Computed values

At the r2SCAN level, a Pb-on-Y substitution in rhombohedral yttrium oxyfluoride (space group R-3m) shows an unpaired electron number in the q = +1 state of 0.0, an unpaired electron number in the q = 0 state of 1 and an unpaired electron number in the q = -1 state of 0.0.
At the r²SCAN+rVV10 level, a Bi-on-Al substitution in ordered AlSb0.5As0.5 (space group P-4m2) (an ordered alloy) shows an unpaired electron number in the q = +2 state of 0.0, an unpaired electron number in the q = +1 state of 1, an unpaired electron number in the q = 0 state of 0.0 and a local magnetic moment on the Bi atom in charge state +1, within its PAW sphere of -0.01 Bohr magnetons.
At the r2SCAN level, a Sn-on-As substitution in ordered In0.25Al0.75As (space group P-43m) (an ordered alloy) (remark: the spin is unsure) shows an unpaired electron number in the q = 0 state of 1 and an unpaired electron number in the q = -1 state of 0.0.